Computed values

Q: What does optB88-vdW//rev-vdW-DF2 give for CH2C(O)CHC(CH2)O adsorbed on Ni/Si-terminated NiSi(010) (axes b < a < c) (remark: the same calculation in rev-vdW-DF2 missed its lab check)?
A: The formation energy relative to CH4(g), H2O(g) and H2(g) is 3.34 eV.